Compound & Case & Method & Remark & Result \\
\hline
isolated slab with 5 metal-atom layers built from bulk P21/c ZrO$_2$ in the ($\bar{1}$11) orientation & 2 O replaced by NH on each surface per 44 Å² cell & r²SCAN+rVV10 & not checked against measurements & change from the bulk in the spacing between cation layers 1 and 2 (counted from the surface, mean of both faces) -0.8 %; change from the bulk in the spacing between cation layers 2 and 3 (counted from the surface, mean of both faces) 0.5 % \\
a free-standing (-101) film of 8 cation layers cut from monoclinic (P21/c) HfO2 & with 1 HCl taken up on each face per 35 Å² cell & r²SCAN+rVV10 & not checked against measurements & change from the bulk in the spacing between cation layers 1 and 2 (counted from the surface, mean of both faces) -5.4 %; change from the bulk in the spacing between cation layers 2 and 3 (counted from the surface, mean of both faces) 3.5 %; change from the bulk in the spacing between cation layers 3 and 4 (counted from the surface, mean of both faces) 0.3 %; change from the bulk in the spacing between cation layers 4 and 5 (counted from the surface, mean of both faces) 0.0 % \\
a free-standing (100) film of 6 cation layers cut from polar orthorhombic (Pca21) Hf0.5Zr0.5O2 & polar axis c, Hf and Zr in alternate planes, with 1 × (O replaced by NH) on each face per 26 Å² cell & r²SCAN+rVV10 & not checked against measurements & change from the bulk in the spacing between cation layers 1 and 2 (counted from the polarization's positive face) -0.1 %; change from the bulk in the spacing between cation layers 2 and 3 (counted from the polarization's positive face) 0.8 %; change from the bulk in the spacing between cation layers 3 and 4 (counted from the polarization's positive face) 0.6 %; change from the bulk in the spacing between cation layers 4 and 5 (counted from the polarization's positive face) 0.8 %; change from the bulk in the spacing between cation layers 5 and 6 (counted from the polarization's positive face) 0.5 % \\